First-principles data

Y5Ir2Ga (Fmmm), Sn_Ga, 1 in 4; HSE; substitution energy -0.68 eV
AgNCO (P21/m), H substituting for O, 1 in 8; r2SCAN+D3(BJ); substitution energy 1.45 eV
wolframite-type GaTaO4, Rh_Ga, 1 in 4; r²SCAN; substitution energy 3.11 eV
YIrAl4Si2 (P4/mmm), Pd_Ir, 1 in 4; SevenNet-l3i5 (machine-learned potential); substitution energy 0.77 eV
RuRhGa2 (P4/mmm), Au_Rh, 1 in 8; r2SCAN+SOC (remark: doubtful: it includes the strain energy of another functional's geometry); substitution energy 1.25 eV
L12 TiPd3 (Pm-3m), Co_Pd, 1 in 24; OFR2 (remark: doubtful: it includes the strain energy of another functional's geometry); substitution energy 0.62 eV
CaScBi2 (R-3m), Sb_Bi, 1 in 14; GGA-PBEsol; substitution energy -0.36 eV
Ca4IrO6 (R-3c), Al_Ir, 1 in 4; GGA-PBEsol; substitution energy -5.29 eV
Ga7P3As3Sb (R3m), Al_Ga (site 5 of 7), 1 in 21; DFT-LDA (remark: doubtful: it includes the strain energy of another functional's geometry); substitution energy -0.39 eV
CaAl2O4 (P21/m), Cd substituting for Ca, 1 in 4; GGA-PBEsol; substitution energy 4.49 eV
RbFeS2O8 (P-3), Cl_O (4-fold site), 1 in 24; r²SCAN (remark: not the ground state); substitution energy 2.17 eV
In6NP4As (R3), S_P (site 2 of 2), 1 in 8; HSE (remark: doubtful: it includes the strain energy of another functional's geometry); substitution energy -0.05 eV
MgPb2Se3 (P-3m1), Te_Se (next to 6 Pb), 1 in 12; LAK (remark: doubtful: it includes the strain energy of another functional's geometry); substitution energy 0.77 eV
Y2PtNiC (P4/mmm), Pd_Ni, 1 in 6; MACE-MPA-0 (machine-learned potential); substitution energy 0.63 eV
chalcopyrite CuBS2, Rh_Cu, 1 in 8; r²SCAN; substitution energy 1.49 eV
akimotoite (MgSiO3), Ca_Mg, 1 in 8; r²SCAN (remark: doubtful); substitution energy 0.38 eV
delta′-NbN (P63/mmc), Pb_Nb, 1 in 18; GGA-PBEsol; substitution energy 6.39 eV
In2Ga4As3Sb3 (P31m), Si substituting for As, 1 in 9; r²SCAN; substitution energy 1.32 eV
CsBi2Br7 (P-1), Pb substituting for Bi (site 2 of 2), 1 in 8; SevenNet-0+D3(BJ) (machine-learned potential); substitution energy -0.04 eV
Ti2Ir2Au (P4/mbm), Co_Ir, 1 in 12; GGA-PBEsol; substitution energy 0.67 eV
Sr2AuGe3 (Fmmm), Cd_Au, 1 in 4; r2SCAN+SOC (remark: doubtful: it includes the strain energy of another functional's geometry); substitution energy 1.25 eV
CuBC4N4 (P-43m), W substituting for Cu, 1 in 4; HSE (remark: doubtful: it includes the strain energy of another functional's geometry); substitution energy 3.92 eV
Mg3Pb5S8 (Amm2), Bi_Mg (site 1 of 2), 1 in 6; HSE (remark: doubtful: it includes the strain energy of another functional's geometry); substitution energy 3.31 eV
Hg3STe2 (C2), I_Te, 1 in 8; rev-vdW-DF2 (remark: doubtful: it includes the strain energy of another functional's geometry); substitution energy -0.20 eV